orthorhombic AlWO4 (Cmmm, #65), K on the W site (K_W), substitution level 1/4 by HSE06 -> substitution energy 5.3 eV
HfPd6Ag (P4/mmm), Au substituting for Ag, 1 in 4 by vdW-DF2 (remark: doubtful: it includes the strain energy of another functional's geometry) -> substitution energy -0.1 eV
monoclinic MoNb2Ta5C8 (C2/m, #12), Sc on the Ta site (Sc_Ta) (site 1 of 4), substitution level 1/10 by PET-OMat-S (machine-learned potential) -> substitution energy -0.9 eV
Heusler AlCo2Ti, Mo on the Ti site (Mo_Ti), substitution level 1/8 by SevenNet-l3i5 (machine-learned potential) -> substitution energy 1.7 eV